First-principles data

Compound; Symmetry; System; Functional; Remark; Result
Rb2AuCl; P4/mmm; -; BEEF-vdW; -; θD from the mean sound velocity 128.2 K
rhombohedral Na3MnH6; R-3, rhombohedral; ε_biax = -3.6% in the (11-20) plane; DFT-HSE06; -; lowest zone-center optical phonon frequency (negative if imaginary) 81.41 cm⁻¹
orthorhombic ordered Ta0.5Nb0.5Bi; Pmm2, orthorhombic; ε_biax = -1% in the (010) plane; DFT-PBEsol; without LO-TO splitting; ω_max(Γ) 218 cm⁻¹
Pb2Ti3O8; C2/m; -; DFT-HSE06; -; calculated smallest valence-to-conduction band gap at the same k-point 3.091 eV
GeSn6C; P3m1; -; HSE12s; -; electronic DOS in a window of about ±0.2 eV centered on the Fermi energy 0.224 states/eV per atom
orthorhombic Ni6FeSb; Cmmm, orthorhombic; -; vdW-DF2; -; enthalpy of formation 0.0 eV per atom
monoclinic Na3Ti2CoO6; C2/m, monoclinic; -; DFT (LDA); -; net magnetic moment μ 0.2 μB per atom
orthorhombic Mo2PtNi; Pmmm, orthorhombic; -; SCAN; -; "electronic DOS in a window of about ±0.2 eV centered on the Fermi energy 0.747 states/eV per atom; average electron speed at the Fermi level 3.755 10⁵ m/s"
rhombohedral Cd7S6Se; R3m, rhombohedral; -; DFT-PBEsol; -; enthalpy of formation -0.6 eV per atom
tetragonal BaMgTl3; I-4m2, tetragonal; -; DFT-PBEsol; -; enthalpy of formation -0.3 eV per atom
trigonal ordered W0.5Mo0.5S1.5Se0.5; P3m1, trigonal; at 4 gigapascals; HSE06+D3(BJ); -; calculated smallest valence-to-conduction band gap at the same k-point 1.592 eV
tetragonal ZnIn2SnN4; I-4, tetragonal; +4.5% shear deformation between [100] and [001]; r2SCAN+rVV10; -; "strain energy 8.352 meV per atom; shear component of the stress tensor 4.133 GPa"
cubic MgScCu2; Fm-3m, cubic; biaxially strained by +2% in the (111) plane, cell otherwise fixed; DFT-PBEsol; -; lowest zone-center optical phonon frequency (negative if imaginary) 83.76 cm⁻¹
rhombohedral Ag3AuSe2; R32, rhombohedral; -2% strain applied along the [11-20] axis; r2SCAN+SOC; -; "strain energy 0.612 meV per atom; stress along the uniaxial loading direction (positive for tension) -0.429 GPa"
tetragonal Ba2ScAsS2O4; I4/mmm, tetragonal; -; rVV10; doubtful: it includes the strain energy of another functional's geometry; enthalpy of formation -2.1 eV per atom
hexagonal Ca2PdAgP2; P-6m2, hexagonal; lattice parameters set to Ca2PdCuP2 values; DFT-HSE06; -; electronic DOS in a window of about ±0.2 eV centered on the Fermi energy 0.137 states/eV per atom
orthorhombic Ca2VO3; Immm, orthorhombic; +1.6% strain applied along the [010] axis; r2SCAN+D3(BJ); -; net magnetic moment μ 0.0 μB per atom
tetragonal CaZn3Ga; I4mm, tetragonal; -; DFT-r2SCAN; -; ρ × λ parallel to the c axis 10.42 10⁻¹⁶ Ω m²
tetragonal In2GeS; I-42d, tetragonal; -; PET-MAD-S 1.6 (machine-learned potential); -; "stiffness matrix element C44 26.91 GPa; Poisson's ratio (Voigt–Reuss–Hill average) 0.345"
monoclinic Sr2AuIn3; Cm, monoclinic; -; r2SCAN+SOC; -; mean atomic volume 28 Å³/atom
tetragonal KAcSnPbSe4; I-4m2, tetragonal; -; mBJ; -; harmonic mean of the directional hole effective masses 0.144 m_0
orthorhombic ordered SrRu2Si0.5Ge1.5; Amm2, orthorhombic; -; vdW-DF2; -; enthalpy of formation -0.5 eV per atom
trigonal Al3In3P4As2; P3m1, trigonal; -; r2SCAN-L; -; mean atomic volume 24 Å³/atom
tetragonal AgCd2AlS4; I-42m, tetragonal; -; DFT-r2SCAN; -; "unit-cell parameter a 5.817 Å; unit cell dimension c 11.00 Å; calculated density 4.354 g cm⁻³; average distance from each atom to its closest neighbor 2.370 Å"